Simulation summary

When C12H14N2O3S (space group P-1) is calculated with r2SCAN+rVV10, the occupation n_2p per C atom is 2.7, the barycentre of the filled part of the C 2p band referenced to the valence band edge Ev is -5.32 eV, the occupation n_1s per H atom is 0.7, the barycentre of the filled part of the H 1s band referenced to the valence band edge Ev is -5.92 eV, the occupation n_2p per O atom is 4.4 and the barycentre of the filled part of the O 2p band referenced to the valence band edge Ev is -4.14 eV. We ran r2SCAN+rVV10 on (C12H10O4N2)Cl2 (space group C2) and found that its occupation n_2p per N atom is 3.4, its barycentre of the filled part of the N 2p band referenced to the valence band edge Ev is -6.58 eV, its occupation n_3p per Cl atom is 5.7 and its barycentre of the filled part of the Cl 3p band referenced to the valence band edge Ev is -0.42 eV. When Sc3Ir2Si4 (space group Pnma) is calculated with r²SCAN, the occupation n_3d per Sc atom is 1.9, the mean energy of the filled scandium 3d states measured from the Fermi level is -2.23 eV, the occupation n_5d per Ir atom is 8.1, the mean energy of the filled iridium 5d states measured from the Fermi level is -3.65 eV, the occupation n_3p per Si atom is 3.0 and the mean energy of the filled silicon 3p states measured from the Fermi level is -3.92 eV. We ran r2SCAN+rVV10 on Y5CoTe2 (space group Pnma) and found that its occupation n_4d per Y atom is 2.2, its mean energy of the filled yttrium 4d states measured from the Fermi level is -1.91 eV, its occupation n_3d per Co atom is 7.8, its mean energy of the filled cobalt 3d states measured from the Fermi level is -1.96 eV, its occupation n_5s per Te atom is 1.6 and its mean energy of the filled tellurium 5s states measured from the Fermi level is -12.79 eV. When monoclinic MnSO3·3H2O is calculated with r2SCAN+U+rVV10, the occupation n_2p per O atom is 5.0 and the barycentre of the filled part of the O 2p band referenced to the valence band edge Ev is -4.56 eV. We ran r2SCAN+rVV10 on Sm2Te5 (space group Cmcm) and found that its occupation n_5d per Sm atom is 2.1, its occupation n_5s per Te atom is 1.8, its mean energy of the filled tellurium 5s states measured from the Fermi level is -11.33 eV, its occupation n_5p per Te atom is 4.3 and its mean energy of the filled tellurium 5p states measured from the Fermi level is -2.96 eV. When Sc2RuPdC (space group P4/mmm) is calculated with r²SCAN, the occupation n_2p per C atom is 3.3 and the mean energy of the filled carbon 2p states measured from the Fermi level is -3.89 eV. We ran r²SCAN on Cu8Ge2Si (space group Immm) and found that its occupation n_3p per Si atom is 3.5 and its mean energy of the filled silicon 3p states measured from the Fermi level is -4.53 eV. When MgGa2Ge2 (space group P-3m1) is calculated with r²SCAN, the occupation n_4s per Ga atom is 1.1, the mean energy of the filled gallium 4s states measured from the Fermi level is -6.91 eV, the occupation n_4p per Ga atom is 1.9, the mean energy of the filled gallium 4p states measured from the Fermi level is -4.99 eV, the occupation n_4s per Ge atom is 1.4 and the mean energy of the filled germanium 4s states measured from the Fermi level is -8.70 eV. We ran r²SCAN on Cu3TiTe2Se2 (space group Cmm2) and found that its occupation n_5p per Te atom is 4.4, its mean energy of the filled tellurium 5p states measured from the Fermi level is -2.57 eV, its occupation n_4p per Se atom is 4.7 and its mean energy of the filled selenium 4p states measured from the Fermi level is -3.01 eV. We ran r2SCAN+U on ScMoF6 (space group Fm-3m) and found that its occupation n_3d per Sc atom is 1.0, its barycentre of the filled part of the Sc 3d band referenced to the valence band edge Ev is -5.13 eV, its occupation n_4d per Mo atom is 3.8, its barycentre of the filled part of the Mo 4d band referenced to the valence band edge Ev is -2.40 eV, its occupation n_2p per F atom is 5.6 and its barycentre of the filled part of the F 2p band referenced to the valence band edge Ev is -4.44 eV. When MnCrTi(PO4)3 (space group R3c) is calculated with r2SCAN+U, the occupation n_3p per P atom is 1.0, the barycentre of the filled part of the P 3p band referenced to the valence band edge Ev is -6.02 eV, the occupation n_2p per O atom is 5.0 and the barycentre of the filled part of the O 2p band referenced to the valence band edge Ev is -3.80 eV. When Cr3SeI4Cl3 (space group P3m1) is calculated with r2SCAN+U+rVV10, the occupation n_3p per Cl atom is 5.4 and the barycentre of the filled part of the Cl 3p band referenced to the valence band edge Ev is -3.48 eV. When Cs2ZnFe3F12 (space group C2/m) is calculated with r2SCAN+U, the occupation n_2p per F atom is 5.7 and the barycentre of the filled part of the F 2p band referenced to the valence band edge Ev is -5.36 eV. When Ba8BiSb3I4 (space group R-3m) is calculated with r2SCAN+rVV10, the occupation n_5p per Ba atom is 6.0, the barycentre of the filled part of the Ba 5p band referenced to the valence band edge Ev is -13.33 eV, the occupation n_6s per Bi atom is 1.8, the barycentre of the filled part of the Bi 6s band referenced to the valence band edge Ev is -8.89 eV, the occupation n_6p per Bi atom is 5.0 and the barycentre of the filled part of the Bi 6p band referenced to the valence band edge Ev is -0.38 eV. We ran r²SCAN on RuPdGa2 (space group P4/mmm) and found that its occupation n_4p per Ga atom is 2.0 and its mean energy of the filled gallium 4p states measured from the Fermi level is -4.74 eV.